suspended 6-cation-layer-thick TiO2 membrane cut parallel to the (112) plane of anatase (I41/amd), with 1 × (3 O replaced by 2 N) on each face per 29 Å² cell by r²SCAN+rVV10 (remark: not checked against measurements; these methods wrongly put other TiO2 phases below rutile) -> energy relative to the bulk rutile (P42/mnm) phase and free NH3 and H2O at 0 K 1199.6 meV per cation, energy of the crystal that it was cut from relative to the bulk rutile (P42/mnm) phase -4.3 meV per cation
Al5W [P6322], W on Al's site, site of multiplicity 2 and symmetry 3.2, lowest such form found by r²SCAN + dilute-defect thermodynamics with r²SCAN vibrations (remark: not checked against measurements) -> log10 of the equilibrium concentration per lattice site at 400 °C (stoichiometric crystal) -12.3, log10 of the equilibrium concentration per lattice site at 400 °C (0.2 at.% excess Al) -20.4, log10 of the equilibrium concentration per lattice site at 400 °C (0.2 at.% excess W) -2.7
interstitial H in a non-crystalline In-Ga-Zn mixed oxide (In:Ga:Zn = 5:1:3 by moles of metal), 168-atom sample no. 3 by DFT-r2SCAN (remark: a learned potential made the glass; not checked against measurements; the RPA puts such levels lower in energy; the trap may ionise in a larger cell) -> transition level below conduction band (+1/-1, between each charge's most stable site) -1.13 eV
hydroxylated monoclinic ZrO2(-111) surface (4.5 bridging OH/nm²), surface Zr atom (bonded to 6 O, and to C of the adsorbate; 1.6 Å below the adsorbate-free surface's top heavy atom) beside the adsorbed product of the step OH* + aniline → NHPh* + H2O, coverage 0.75 per nm² by HSE06 ΔSCF on r²SCAN+rVV10 geometries (remark: its lab check passed, but had no case like this; the product may have lower forms; less sure for a transition metal in a compound) -> core-level Zr 3d5/2 binding-energy shift (relative to the substrate's own line) -0.36 eV
dissociative attachment process e + MoCl2I → I + MoCl2⁻ in the gas phase by CCSD(T)//ωB97X-D3(BJ) (remark: not checked against measurements) -> thermochemical threshold energy at 0 K 0.16 eV
gaseous ZrCl3I, name: trichloroiodozirconium by CCSD(T)//ωB97X-D3(BJ) (remark: not checked against measurements) -> adiabatic ionization energy 9.88 eV, adiabatic electron affinity 1.71 eV
bare wurtzite ZnO(10-10), etch step HCl(g) → Cl (on 1 Zn) + H (on 1 O) (HCl splitting its H-Cl bond, starting over Zn and O), 1.34 nm² cell by r²SCAN+rVV10 (remark: not checked against measurements; no saddle was found) -> activation barrier (from the start of the path) 0.00 eV
gas-phase reaction Te(OtBu)2 → Te(OtBu) + OtBu by r²SCAN-D4//PBE0-D3(BJ) (remark: not checked against measurements) -> bond dissociation enthalpy at 298 K 225.5 kJ/mol
aqueous [SnF4(OH)2]²⁻, octahedral, singlet by ωB97M-V/SMD//B3LYP-D4 with no outer waters -> lowest Wiberg bond order from Sn to F 0.42, highest Wiberg bond order from Sn to F 0.44, Wiberg bond order from Sn to hydroxide 0.56
Mo_W point defect in 1L Janus WSSe (2H), free-standing by DFT-HSE06 (remark: such sites, shapes and spins missed their lab check) -> net spin moment (charge 0) 0.0 μB, distance from the Mo atom to its nearest neighbour, S (charge 0) 2.41 Å, Bader charge of the Mo atom (charge 0) 1.15 e
bare Rh(111), surface Rh atom (bonded to 9 Rh, and to F of the adsorbate; level with the adsorbate-free surface's top heavy atom; one of 5 alike) beside reacted SF6 (split into F3S (on Rh) and 3 × F (on Rh)), coverage 1.01 per nm² by PBEsol ΔSCF on r²SCAN+rVV10 geometries (remark: its lab check passed, but had no case like this; other products may be lower) -> core-level Rh 3d5/2 binding energy (from the Fermi level, calibrated to one measured line) 306.85 eV, core-level Rh 3d5/2 binding-energy shift (relative to the substrate's own line) -0.36 eV
C (carbon) [Fd-3m], substitutional gallium dopant (Ga_C) by r²SCAN with HSE06 band edges (remark: such peaks were too low in GaN; this method missed its lab check on levels) -> emission peak if radiative (electron capture at charge 0) 3.82 eV
copper film strained to the in-plane lattice constant of bare cubic TaN(100) by r²SCAN+rVV10 -> biaxial misfit strain (positive if stretched) (against its own fcc (100)) 23.2 %, biaxial misfit strain (positive if stretched) (against bcc (100) at the same volume per atom) 9.8 %
amorphous InGaZnO4 with an areal OH density of 6.9 groups/nm², reaction O-SiH2I* + H2O → O-SiH2(OH)* + HI (co-reactant's ligand exchange; following O-H* + SiH2I2 → O-SiH2I* + HI; the grafted Si is bonded to one O of the surface), 1.16 nm² cell by rev-vdW-DF2//r²SCAN+rVV10 (remark: r2SCAN+rVV10 missed its lab check on barriers; a higher saddle may lie on the way; a lower path may exist; one patch of a glass that a learned potential made) -> activation barrier (from an intermediate) 0.94 eV, transition-state energy (relative to the separated reactants) -0.04 eV, reverse barrier (from an intermediate) 1.39 eV, overall barrier (largest rise from any state to a later one, desorption included) 1.37 eV
rutile SnO2 [P42/mnm], interstitial Au by DD-RSH-CAM (remark: a lower state may be missing; this method missed its lab check on levels) -> emission width at 300 K (hole capture at charge +2) 0.73 eV
amorphous SiO2 slab terminated with OH at an areal density of 4.1 nm⁻², etch step (*O)Si(OH)3 + H2O(g) + H2O(g) → *OH + H2O(g) + Si(OH)4(g) (H2O breaking the last Si-O back bond, with a second H2O as the proton's relay; once the site has reacted with 2 H2O), at the Si that starts bonded to O at 1.61, O at 1.61, O at 1.63 and O at 1.65 Å, whose 1.63 Å bond breaks, 1.45 nm² cell by transition-state theory on HSE06-D3(BJ)//r²SCAN+rVV10 (remark: r2SCAN+rVV10 missed its lab check on barriers; a higher saddle may lie on the way; one patch of a glass that a learned potential made; one site of one small amorphous model; the products lie above the transition state; the surface is metastable, as it has a lower form) -> log10 of the rate constant of crossing the barrier in s⁻¹ (from the adsorbed state, 25 °C) -17.3, log10 of the rate constant of crossing the barrier in s⁻¹ (from the adsorbed state, 250 °C) -5.6, log10 of the rate constant of crossing the barrier in s⁻¹ (from the adsorbed state, 600 °C) 0.6
polar orthorhombic (Pca21) Hf0.5Zr0.5O2 with Bi on 12.5% of the cation sites and compensating vacancies on 3.12% of the O sites, stress-free, one quasi-random Hf14Zr14Bi4O62 cell, uniform polarization reversal through the tetragonal structure by DFT (LDA) (remark: not checked against measurements) -> switching barrier 44.1 meV per formula unit, energy of the reversed state relative to the start, with the dopants left in place 28.3 meV per formula unit, spontaneous polarization (half the charge switched along c) 43.0 μC/cm²
Ga+Ta co-substituted Hf0.5Zr0.5O2 with the tetragonal P42/nmc structure (cation-site fractions: 3.12% Ga, 3.12% Ta), stress-free, one quasi-random Hf15Zr15GaTaO64 cell by r²SCAN+rVV10 (remark: this method missed its lab check) -> energy relative to the polar Pca21 phase 35.4 meV per formula unit
polar orthorhombic (Pca21) Hf0.5Zr0.5O2 with La on 6.25% of the cation sites and compensating vacancies on 1.56% of the O sites, (111) film at -1% biaxial strain, one quasi-random Hf15Zr15La2O63 cell, single domain, axis 1 the long one and 3 along the polarization as counted from fluorite by r²SCAN+rVV10 (remark: not checked against measurements) -> piezoelectric constant e33 -1.67 C/m², piezoelectric constant e31 -1.34 C/m², piezoelectric constant e32 -1.72 C/m², piezoelectric constant e15 -0.29 C/m², piezoelectric constant e24 0.65 C/m²
S substituting for Co at the coincidence interface of B20 CoSi(001) with Ta-terminated WC-type TaN(0001), one solute atom per 1.54 nm², matched at 8:21 surface cells, rotated by 0°, TaN strained by -0.5% and -1.5% by DFT-r2SCAN (remark: not checked against measurements; an idealized interface, with no sites tried inside the TaN; the host has moments that may be an artifact; the interface was relaxed in a higher electronic state; a lower, rearranged form on a fracture surface isn't counted; the conductor would break within itself first) -> free-surface segregation energy from a substitutional site in bulk CoSi (negative if bound) (solute on the CoSi fracture surface) -5.64 eV
Ti,C-codoped wurtzite Al0.75Sc0.25N with 8.33% of the cation sites occupied by Ti and 8.33% of the anion sites by C, stress-free, one quasi-random Al32Sc12Ti4C4N44 cell by DFT-r2SCAN (remark: the same calculation in r2SCAN+rVV10 missed its lab check) -> optical permittivity perpendicular to c 5.35, optical permittivity along c 5.77
ordered Hf0.5Zr0.5O2 [Cmmm], scandium-on-hafnium substitution (Sc_Hf) by DFT-HSE06 (remark: less sure for a partly filled d or f shell; a lower state may be missing; the host's gap may be too narrow; not checked against measurements) -> transition level above valence band (+1/-1) 0.47 eV, transition level below conduction band (+1/-1) 4.84 eV
aqueous conversion of [Cu(HO2)2(H2O)3] (square pyramidal, doublet, ligand bound by 2 O, protonated at O ×2) to [Cu(HO2)2(H2O)2] (square planar, doublet, ligand bound by 2 O, protonated at O ×2), balanced by liquid water; ligand, in any protonation state: peroxide by PBE0-D3(BJ)/SMD//B3LYP-D4 with no outer waters (remark: not checked against measurements) -> standard Gibbs energy change at 25 °C -2.6 kJ/mol
cubic boron phosphide, chromium interstitial (Cr_i), neutral by DFT-r2SCAN -> on-site force constant of Cr (in any direction) 25.3 eV/Å²